Calculated properties

At the r2SCAN level, In on Si's site near the interface of pseudomorphic Si0.75Ge0.25 on Si(001) (2.1 Å into the Si0.75Ge0.25 from interface 1, at a site bonded to 4 Si, Fermi level at the VBM of Si0.75Ge0.25, against tetragonal In and Si) (remark: one site in one model; not checked against measurements) shows a formation energy (charge -1) of 1.36 eV.
At the r²SCAN+rVV10 level, layered hexagonal (held flat) AlN with Ca on 16.7% of the cation sites and Ti on 16.7% of the cation sites (clamped to the wurtzite phase's (0001) plane at +3% biaxial strain, one quasi-random Al32Ca8Ti8N48 cell) shows a volume per cation site of 21.40 Å³, a c/a ratio of 1.318 and a mean in-plane stress (positive if tensile) of -10.0 GPa.
At the r2SCAN level, a Mg substitutional on In next to antisite P on the In sublattice (Mg_In–P_In) in ZB InP (charge 0, C1 symmetry, local vibrational mode: the 4th highest of 12 found about its light atoms) (remark: further local modes may be missing; may lie within the host's longitudinal optical band) shows a share of the mode's kinetic energy (on the defect's P) of 0.17, a share of the mode's kinetic energy (on the defect's Mg) of 0.17, a share of the mode's kinetic energy (on a P 2.55 Å from the defect's Mg) of 0.12, a share of the mode's kinetic energy (on a P 2.51 Å from the defect's Mg, the higher in share of 2 such) of 0.08, a share of the mode's kinetic energy (on a P 2.31 Å from the defect's P) of 0.08 and a share of the mode's kinetic energy (on a P 2.51 Å from the defect's Mg, the lower in share of 2 such) of 0.06.
According to PBEsol on HSE06 geometries, Pd on Al's site in wurtzite AlN (P63mc) (charge -2, spin 1/2, about Cs symmetry, nucleus: Pd with 4 N at 2.15 to 2.31 Å, part of the defect and with the most spin) (remark: transition-metal guests' couplings missed their lab check; the orbital term is left out, and may be large) has an isotropic ¹⁰⁵Pd hyperfine coupling a of 40.3 MHz and an axial ¹⁰⁵Pd hyperfine coupling b (A∥ = a + 2b) of -34.0 MHz.
At the optB86b-vdW on r²SCAN geometries level, a Pt substitutional on Si (Pt_Si) in Ni3Si (Pm-3m) (rich limits set by the pure elements or spontaneous vacancies, ignoring other compounds) (remark: not checked against measurements) shows a solution energy (Ni-rich, Pt from bulk Pt) of 0.71 eV and a solution energy (Si-rich, Pt from bulk Pt) of 2.52 eV.
According to r²SCAN+rVV10//rev-vdW-DF2, solid Rh(C9H15O2)3 (C9H15O2 has SMILES CCCCC(C(C)=O)=C(C)[O-]) (molecular crystal, space group P-1, 2 formula units per primitive cell, hypothetical packing copied from the Co analogue) (remark: the same calculation in rev-vdW-DF2 missed its lab check on differences between like compounds) has a static sublimation energy (no vibrations) of 211.4 kJ/mol and a sublimation enthalpy at 298 K (estimated as the static energy minus 2RT) of 206.4 kJ/mol.
According to r2SCAN, B-for-Mo substitution in amorphous MoN (mean over sites) (remark: not checked against measurements; a learned potential made the glass; other atoms move most in some hops; only 1 site gave a value; sites were chosen for an easy hop of the host's atom) has an activation energy of the vacancy hop relative to Mo's own (barrier difference less binding) of -0.16 eV.
According to r²SCAN+rVV10, the band of the Si-O stretch of OH bonded to Si (mixed with the motion of the slab's own bonds; 3 modes per cell) at the reacting site after the step Ga-O-H* + HfCl4 → Ga-O-HfCl3* + HCl (earlier: GaMe3 binds at O-H and loses Me as CH4, then H2O replaces the grafted group's Me with OH, releasing CH4 (twice)) on SiO2(101) (α-cristobalite, 4.9 single silanols/nm²) (1.6 nm² cell) (remark: not checked against measurements; the product may have lower forms) has an infrared intensity (per cell, field normal to the surface) of 140 km/mol.
At the HSE06 on r²SCAN geometries level, an In atom (bonded to 5 O; to 6 O without the defect; 2.36 Å from the defect) at an O vacancy (charge 0; the missing O was bonded to 3 In and 1 Zn; nearest metals In at 1.6 Å, In at 2.1 Å, In at 2.4 Å, Zn at 2.7 Å and In at 3.7 Å) in amorphous In-Zn-O with In:Zn = 2:1 (remark: such values missed their lab check, which had only other elements; a learned potential made the glass; it may ionize in a larger cell) shows a quadrupole coupling C_Q of ¹¹⁵In of 238 MHz.
At the PBEsol on HSE06 geometries level, a W substitutional on Hf next to a Zr vacancy (W_Hf–V_Zr) in ordered Hf0.5Zr0.5O2 (Pc) (polar orthorhombic phase, Hf and Zr in alternate (001) planes, charge -1, spin 1/2, about C1 symmetry, nucleus: Zr with 7 O at 2.00 to 2.29 Å, 2.13 Å from the atom with the most spin) (remark: this charge is never the stable one) shows a quadrupole coupling eQVzz/h of ⁹¹Zr of 32.7 MHz and a net spin on the atom (in its Voronoi cell) of -0.011 electrons.
At the DD-PBE0 on HSE06 geometries level, F on O's site next to Li on Ga's site in beta-Ga2O3 (C2/m) (charge +2, spin 3/2, on the Ga site with 4 O at a mean 1.84 Å and the O site with 4 Ga at a mean 2.01 Å, about Cs symmetry, nucleus: Ga with 6 O at 1.93 to 2.06 Å, 4.4 Å from the atom with the most spin, mean of 2 alike) (remark: the ground state is unsure) shows a net spin on the atom (in its Voronoi cell) of -0.006 electrons.
According to rev-vdW-DF2, an ordered monolayer of the thiol C6H6S (R-SH → RS* + H*, R = phenyl, H* on a surface anion) on bare tetragonal SrTiO3(001), SrO-ended (4.95 molecules per nm², 3 per cell) (remark: this kind of calculation missed its lab check; such changes were mostly too negative; protons moved, so the layer isn't quite the equation's product) has a change in work function on coating (the step in the vacuum level, with no band bending) of 2.26 eV.
At the harmonic transition-state theory on r²SCAN+rVV10//rev-vdW-DF2 level, the reaction Rh(acac)(cod)* + O* → Rh(CH3C(O)CHC(CH2)O)(cod)* + OH* on Rh(111) precovered with 7.6 O per nm² (1.57 nm² cell, acac: acetylacetonate, cod: 1,5-cyclooctadiene) (remark: the same calculation in rev-vdW-DF2 missed its lab check on clean surfaces' barriers; the layer rearranges into a higher form than its reference, and a lower one may exist; the layer has a lower arrangement that the search missed; the search may have missed a lower arrangement of the layer; the slab's lower magnetic state isn't used; may be too fast, as any rise to the separated fragments isn't counted) shows a log10 of the forward rate constant in s⁻¹ (200 °C, per site at unit coverages) of -0.8, a log10 of the forward rate constant in s⁻¹ (300 °C, per site at unit coverages) of 1.6 and a log10 of the forward rate constant in s⁻¹ (400 °C, per site at unit coverages) of 3.2.
According to HSE06+D3(BJ), a V_O–2H complex near the a-Al2O3/monolayer MoS2 interface (1.5 Å into the amorphous Al2O3 from interface 1) (remark: one site in one model; includes a wider rearrangement of the stack; a lower structure may be missing; not checked against measurements) has a binding energy (positive if bound) relative to 2 free H atoms (charge +2 before and after) of 4.56 eV and a binding energy (positive if bound) relative to 2 free H atoms (Fermi level at the CBM of monolayer MoS2) of 4.56 eV.
According to optB88-vdW//rev-vdW-DF2, the reaction Ru(CH2CHCHCH2)(PhEt)* → Ru(CH2CHCHCH)(PhEt)* + H* on Ru(0001) precovered with 3.8 NH per nm² (1.59 nm² cell, PhEt: ethylbenzene) (remark: the same calculation in rev-vdW-DF2 missed its lab check on clean surfaces' barriers; a bond is so stretched that an adsorbate may be little more than its pieces) has an activation barrier from the adsorbed reactant of 0.70 eV.
At the optB88-vdW on rev-vdW-DF2 geometries level, an ordered monolayer of the phosphonic acid C18H39O3P (R-PO(OH)2 → RPO3H* + ½ H2, R = octadecyl) on pristine Co(0001) (remark: this kind of calculation missed its lab check) shows a packing density with the lowest energy per molecule (out of 3.17, 3.81 and 4.76) of 4.76 molecules/nm².
According to DD-r²SCAN, antisite C on the Si sublattice next to a P substitutional on Si (C_Si–P_Si) in 4H-SiC (P6_3mc) (in its lowest form at each charge) (remark: not checked against measurements) has a lowest principal value of the elastic dipole (positive if it expands the crystal) (charge +1, Fermi level at the valence band top) of -20.5 eV, a middle principal value of the elastic dipole (positive if it expands the crystal) (charge +1, Fermi level at the valence band top) of -17.6 eV and a highest principal value of the elastic dipole (positive if it expands the crystal) (charge +1, Fermi level at the valence band top) of -16.0 eV.
At the DD-r²SCAN level, a F substitutional on O next to a F substitutional on O (F_O–F_O) in Si2N2O (Cmc2_1) (in its lowest form at each charge) (remark: not checked against measurements) shows a relaxation volume (charge 0) of -4.8 Å³, a slope of the formation energy with tensile biaxial strain in the (001) plane (charge 0) of 168 meV/% and a slope of the formation energy with tensile strain under uniaxial stress along [100] (charge 0) of 148 meV/%.
According to r²SCAN+rVV10, lanthanum and chlorine co-doped monoclinic Hf0.5Zr0.5O2 (P21/c) with cation-site and anion-site dopant fractions of 6.25% and 3.12% respectively (stress-free, one quasi-random Hf15Zr15La2O62Cl2 cell) (remark: not checked against measurements) has a mean optical permittivity of 4.80.
According to PBEsol at r²SCAN's lattice, an As substitutional on N next to a Be substitutional on Ga (As_N–Be_Ga) in wurtzite GaN (P6_3mc) (charge 0, Cs symmetry, local vibrational mode: the 2nd highest of 2, in a phonon gap) (remark: its lab check passed, but had no case like this) has a harmonic wavenumber of 401 cm-1.
At the r²SCAN-D4//ωB97X-D3(BJ) level, the gas-phase dissociative ionization e⁻ + BCl2(hfac) → BCl(hfac) + Cl⁺ + 2 e⁻ (hfac: hexafluoroacetylacetonato) (remark: not checked against measurements) shows a thermochemical threshold energy at 0 K of 15.61 eV.
At the PBEsol ΔSCF on r²SCAN+rVV10 geometries level, an O atom (bonded to C and Si, and to Ti of the surface; one of 2 alike) of intact adsorbed Si(OEt)4 on bare C54-TiSi2(001) (coverage 0.64 per nm²) (remark: its lab check passed, but had no case like this; the thin slab distorts; the surface is metastable, as it has a lower form) shows a core-level O 1s binding energy (from the Fermi level, calibrated to one measured line) of 531.85 eV.
According to HSE06 on r²SCAN geometries, an O atom (bonded to 2 In and 1 Zn; 2.84 Å from the defect) at interstitial H (charge +1; as a hydroxyl; nearest metals In at 2.6 Å, In at 2.6 Å, In at 2.6 Å, In at 2.8 Å and In at 3.4 Å) in amorphous In-Zn-O with In:Zn = 5:1 (remark: such values missed their lab check; a learned potential made the glass) has a quadrupole coupling C_Q of ¹⁷O of 5.44 MHz.
At the r2SCAN level, interfacial Zn at coincident Cu(001)/TiN(001) (substituting for Cu 1.4 Å from the interface plane, one solute atom per 0.83 nm², matched at 13:9 surface cells, rotated by 33.7°, TiN strained by 1.5% and 1.5%) (remark: not checked against measurements; an idealized interface, with no sites tried inside the TiN) shows a segregation energy from a substitutional site in bulk Cu (negative if bound) of -0.04 eV.
According to PBEsol, AlAs (F-43m) (under a constant hydrostatic tension of 2 GPa) has a lattice constant a of 5.731 Å. In experiments on AlAs (zincblende, F-43m) at ambient pressure, a = 5.62 Å (298 K).
At the r2SCAN level, an ordered alloy with Te on 1 of 8 As sites in GaAs (F-43m) (neutral Ga8As7Te cell of symmetry F-43m, in tension along [111], other stresses relaxed) shows a strain energy (at 1% tensile strain) of 0.3 meV/atom, a strain energy (at 2.5% tensile strain) of 2.9 meV/atom, a strain energy (at 5% tensile strain) of 13.9 meV/atom, a strain energy (at 7.5% tensile strain) of 33.1 meV/atom, a strain energy (at 10% tensile strain) of 59.5 meV/atom and a strain energy (at 12.5% tensile strain) of 91.5 meV/atom.
At the HSE06-D3//r²SCAN+rVV10 level, adsorbed B2H6 on a bare monoclinic HfO2 (001) surface (coverage 0.95 per nm², reacted: split into BH2 (on Hf and O) and BH4 (on Hf), 2 B-H bonds opened) (remark: not checked against measurements; the surface is metastable, as it has a lower form; other products may be lower) shows a reactive adsorption energy from the gas (negative if exothermic) of -2.62 eV.
At the LAK on r²SCAN geometries level, α-Ga2O3 (R-3c) with Si/(Si+Ga) = 3.12% (1.3×10²¹ cm⁻³) (periodic array of neutral dopants, at the undoped r2SCAN lattice, no spin-orbit coupling) (remark: the same calculation in HSE06 missed its lab check) shows a theoretical change in the band gap on doping (between the host-like band edges) of -0.066 eV.
At the ωB97M-V/C-PCM//B3LYP-D4 level, the aqueous cleavage of the Si-O bond of Si(OSiH3)(OH)2-OSiH3 (a cluster model of SiO2) by HF2⁻ (no further explicit waters, etchant at 1 mol/L, associative path) (remark: this method missed its lab check; with so few waters the separated reactants lie too high, so the etchant seems too reactive) shows a Gibbs energy of the reactant complex relative to the separated reactants (25 °C) of -4.7 kJ/mol, a Gibbs energy of the first transition state relative to the separated reactants (Si-F forms, 25 °C) of 29.2 kJ/mol, a Gibbs energy of the intermediate relative to the separated reactants (adduct, 25 °C) of 16.1 kJ/mol, a Gibbs energy of the second transition state relative to the separated reactants (Si-O breaks and H transfer, 25 °C) of 33.3 kJ/mol and a Gibbs energy of the product complex relative to the separated reactants (25 °C) of 4.7 kJ/mol.
At the r2SCAN level, an extra Co atom in amorphous Si4O5N2 (charge 0, mean over cells' lowest sites) (remark: not checked against measurements; a learned potential made the glass; charge or spin leaves the guest in some cells) shows a solution energy (against bulk Co) of 1.78 eV and a solution energy (against a free Co atom) of -2.85 eV.
According to PBEsol ΔSCF on r²SCAN+rVV10 geometries, a C atom (bonded to 3 H and N; C-N 1.49 Å) of intact adsorbed Zr(NEtMe)4 on pristine (0001) facet of β-phase Si3N4 (coverage 0.67 per nm²) (remark: not checked against measurements; the surface is metastable, as it has a lower form; partly dissociated, with a bond stretched by over 18%) has a core-level C 1s binding-energy shift (relative to C bonded to 3 H and N in gaseous Zr(NEtMe)4, a mean over 4 such atoms) of -0.31 eV.
At the r²SCAN+rVV10 with HSE06 band edges + a hydrogenic model with r²SCAN's band mass level, interstitial Ag in rock-salt PbSe (Fm-3m) (in the growth that favours it most, with chemical potentials relative to the elements of 0 eV for Ag) (remark: a lower state may be missing; not checked against measurements) shows a formation energy with Fermi level at valence band top (charge 0) of 1.44 eV.